Computed values

PdH₆C₄O₄ (palladium(II) acetate) (#11) by r²SCAN+rVV10 -> electron DOS effective mass 11 mₑ, effective conduction band density of states (300 K) 8.9e+20 cm^-3, energy distance from the lowest conduction band to the next 0.33 eV, mh 1.1 mₑ, valence-band density-of-states effective mass 6.1 mₑ, Nv at room temperature 3.7e+20 cm^-3
Mg₂Al₃MoS₈ (#166) by r²SCAN -> electron DOS effective mass 1.4 mₑ, effective conduction band density of states (300 K) 4.4e+19 cm^-3, E(next same-spin CB) − E(lowest CB) 0.11 eV, mh 9.6 mₑ, valence-band density-of-states effective mass 19 mₑ, Nv at room temperature 2e+21 cm^-3
Na₄PaF₁₀ (#83) by r²SCAN -> electron DOS effective mass 29 mₑ, effective conduction band density of states (300 K) 3.8e+21 cm^-3, E(next same-spin CB) − E(lowest CB) 0.00 eV, mh 7.3 mₑ, valence-band density-of-states effective mass 8.6 mₑ, Nv at room temperature 6.4e+20 cm^-3
NbOCl3 (P-421m) by r²SCAN+rVV10 -> electron DOS effective mass 17 mₑ, effective conduction band density of states (300 K) 1.8e+21 cm^-3, energy distance from the lowest conduction band to the next 0.00 eV, mh 7.4 mₑ, valence-band density-of-states effective mass 17 mₑ, Nv at room temperature 1.8e+21 cm^-3
MnInGaF₆ (#149) by r²SCAN+U -> electron DOS effective mass 0.33 mₑ, effective conduction band density of states (300 K) 4.7e+18 cm^-3, E(next same-spin CB) − E(lowest CB) 2.14 eV, separation between the spin-up and spin-down conduction band minima 0.25 eV, mh 1.9 mₑ, valence-band density-of-states effective mass 1.8 mₑ
Pb3Se2At2 (C2/m) by r²SCAN+rVV10 -> electron DOS effective mass 0.40 mₑ, effective conduction band density of states (300 K) 6.3e+18 cm^-3, energy distance from the lowest conduction band to the next 0.46 eV, mh 0.38 mₑ, valence-band density-of-states effective mass 0.65 mₑ, Nv at room temperature 1.3e+19 cm^-3
Li₇Nb₈O₂₄ (#1) by r²SCAN -> electron DOS effective mass 8.8 mₑ, effective conduction band density of states (300 K) 6.6e+20 cm^-3, E(next same-spin CB) − E(lowest CB) 0.04 eV, separation between the spin-up and spin-down conduction band minima 2.63 eV, mh 20 mₑ, valence-band density-of-states effective mass 10 mₑ
Rb2KIrO6 (Fm-3m) by r²SCAN -> electron DOS effective mass 3.0 mₑ, effective conduction band density of states (300 K) 1.3e+20 cm^-3, energy distance from the lowest conduction band to the next 0.44 eV, mh 6.3 mₑ, valence-band density-of-states effective mass 18 mₑ, Nv at room temperature 1.8e+21 cm^-3
K4Au2SbP (Amm2) by r²SCAN+rVV10 -> electron DOS effective mass 0.42 mₑ, effective conduction band density of states (300 K) 6.9e+18 cm^-3, energy distance from the lowest conduction band to the next 0.53 eV, mh 2.0 mₑ, valence-band density-of-states effective mass 2.2 mₑ, Nv at room temperature 8.1e+19 cm^-3
Cs₂KEuF₆ (#2) by r²SCAN -> electron DOS effective mass 20 mₑ, effective conduction band density of states (300 K) 2.2e+21 cm^-3, E(next same-spin CB) − E(lowest CB) 4.40 eV, separation between the spin-up and spin-down conduction band minima 3.73 eV, valence-band density-of-states effective mass 35 mₑ, Nv at room temperature 5.1e+21 cm^-3
Ca2SbAt (R-3m) by r²SCAN+rVV10 -> electron DOS effective mass 1.1 mₑ, effective conduction band density of states (300 K) 2.8e+19 cm^-3, energy distance from the lowest conduction band to the next 0.87 eV, mh 1.2 mₑ, valence-band density-of-states effective mass 1.7 mₑ, Nv at room temperature 5.8e+19 cm^-3
NaLuCl₄ (#60) by r²SCAN+rVV10 -> electron DOS effective mass 3.8 mₑ, effective conduction band density of states (300 K) 1.9e+20 cm^-3, energy distance from the lowest conduction band to the next 0.00 eV, mh 9.9 mₑ, valence-band density-of-states effective mass 11 mₑ, Nv at room temperature 8.5e+20 cm^-3
SrCdMn₂Cl₈ (#10) by r²SCAN+U+rVV10 -> electron DOS effective mass 0.53 mₑ, effective conduction band density of states (300 K) 9.8e+18 cm^-3, E(next same-spin CB) − E(lowest CB) 0.38 eV, mh 1.7 mₑ, valence-band density-of-states effective mass 2.7 mₑ, Nv at room temperature 1.1e+20 cm^-3
LuPuO4 (P4/mmm) by r²SCAN -> electron DOS effective mass 1.1 mₑ, effective conduction band density of states (300 K) 3e+19 cm^-3, E(next same-spin CB) − E(lowest CB) 0.13 eV, separation between the spin-up and spin-down conduction band minima 1.14 eV, mh 1.0 mₑ, valence-band density-of-states effective mass 0.81 mₑ
Rb₃Ti₃P₇S₂₅ (#173) by r²SCAN+rVV10 -> electron DOS effective mass 4.6 mₑ, effective conduction band density of states (300 K) 2.5e+20 cm^-3, energy distance from the lowest conduction band to the next 0.00 eV, mh 3.8 mₑ, valence-band density-of-states effective mass 3.2 mₑ, Nv at room temperature 1.5e+20 cm^-3
K₂NaCdBr₅ (#36) by r²SCAN+rVV10 -> electron DOS effective mass 0.42 mₑ, effective conduction band density of states (300 K) 6.9e+18 cm^-3, energy distance from the lowest conduction band to the next 0.71 eV, mh 6.7 mₑ, valence-band density-of-states effective mass 7.5 mₑ, Nv at room temperature 5.1e+20 cm^-3
InAl₂N₃ (#9) by r²SCAN -> electron DOS effective mass 0.25 mₑ, effective conduction band density of states (300 K) 3.2e+18 cm^-3, energy distance from the lowest conduction band to the next 2.73 eV, mh 1.7 mₑ, valence-band density-of-states effective mass 3.7 mₑ, Nv at room temperature 1.8e+20 cm^-3
SrBr₂·2H₂O (#15) by r²SCAN -> electron DOS effective mass 0.35 mₑ, effective conduction band density of states (300 K) 5.2e+18 cm^-3, energy distance from the lowest conduction band to the next 1.56 eV, mh 3.6 mₑ, valence-band density-of-states effective mass 9.1 mₑ, Nv at room temperature 6.8e+20 cm^-3
WMo₃Te₆Se₂ (#156) by r²SCAN+rVV10 -> electron DOS effective mass 1.2 mₑ, effective conduction band density of states (300 K) 3.3e+19 cm^-3, energy distance from the lowest conduction band to the next 0.91 eV, mh 0.82 mₑ, valence-band density-of-states effective mass 1.3 mₑ, Nv at room temperature 3.7e+19 cm^-3
CsAuF₆ (cesium hexafluoroaurate) (#148) by r²SCAN -> electron DOS effective mass 18 mₑ, effective conduction band density of states (300 K) 2e+21 cm^-3, energy distance from the lowest conduction band to the next 0.00 eV, mh 8.5 mₑ, valence-band density-of-states effective mass 19 mₑ, Nv at room temperature 2.1e+21 cm^-3
SrPbTe₂ (#166) by r²SCAN+rVV10 -> electron DOS effective mass 0.35 mₑ, effective conduction band density of states (300 K) 5.2e+18 cm^-3, energy distance from the lowest conduction band to the next 0.44 eV, mh 0.49 mₑ, valence-band density-of-states effective mass 0.45 mₑ, Nv at room temperature 7.6e+18 cm^-3
RbNpSbO₆ (#74) by r²SCAN -> electron DOS effective mass 1.0 mₑ, effective conduction band density of states (300 K) 2.5e+19 cm^-3, E(next same-spin CB) − E(lowest CB) 0.25 eV, valence-band density-of-states effective mass 40 mₑ, Nv at room temperature 6.3e+21 cm^-3, energy separation to the next valence band of the same spin 0.20 eV
KCaZnF6 (Imma) by r²SCAN -> electron DOS effective mass 15 mₑ, effective conduction band density of states (300 K) 1.4e+21 cm^-3, mh 3.2 mₑ, valence-band density-of-states effective mass 4.4 mₑ, Nv at room temperature 2.3e+20 cm^-3, energy separation to the next valence band of the same spin 0.15 eV
Mg₃Fe₃(AsO₄)₄ (#14) by r²SCAN+U -> electron DOS effective mass 0.44 mₑ, effective conduction band density of states (300 K) 7.4e+18 cm^-3, E(next same-spin CB) − E(lowest CB) 0.30 eV, valence-band density-of-states effective mass 25 mₑ, Nv at room temperature 3.2e+21 cm^-3, energy separation to the next valence band of the same spin 0.00 eV